Simulation summary

Within optB88-vdW, the rhombohedral Ba2Pd6AlSb(11-20) surface (R-3m, #166) (10.3 Å slab) (remark: doubtful: it includes the strain energy of another functional's geometry) is found to have a surface energy of 0.89 J/m².
The (10-10) surface of Mg2PdGa3 (P63/mmc) (13.6 Å film) was studied in r2SCAN, where its surface energy equals 0.71 J/m².
Within r²SCAN+D3(BJ), a sulfur atom occupying a phosphorus lattice site (SP) in rhombohedral AsP (R-3m, #166) (sublattice concentration 1/26) is found to have a lattice constant a of 3.534 Å, a lattice constant c of 22.30 Å, a mean distance from the doped site to its 3 nearest neighbours of 2.444 Å and a change in volume per atom of 0.021 %.
Within AM05, a magnesium atom occupying an aluminum lattice site (MgAl) (site 2 of 5) in trigonal In3Al5N6P2 (P3m1, #156) (sublattice concentration 1/15) is found to have a density of states within about 0.4 eV of the Fermi level of 0.081 states/eV per atom.
Within HSE12s, the orthorhombic RbBaBr3(100) surface (Pmmn, #59) (9.8 Å slab) is found to have a calculated smallest direct gap of 4.972 eV.
A gold atom occupying a zinc lattice site (AuZn) in tetragonal BaLa2ZnO5 (I4/mcm, #140) (sublattice concentration 1/4) was studied in PBEsol, where its net spin moment of the cell equals 1 μB and its largest spin moment on one atom equals 0.227 μB.
Within GAM, the orthorhombic ScNiAl2(001) surface (Cmcm, #63) (10.0 Å slab) is found to have a work function of 3.85 eV.
A strontium atom occupying a lanthanum lattice site (SrLa) in rhombohedral Ca2LaAl9 (R-3m, #166) (sublattice concentration 1/4) was studied in MACE-MPA-0 (machine-learned potential), where its substitution energy equals 0.81 eV.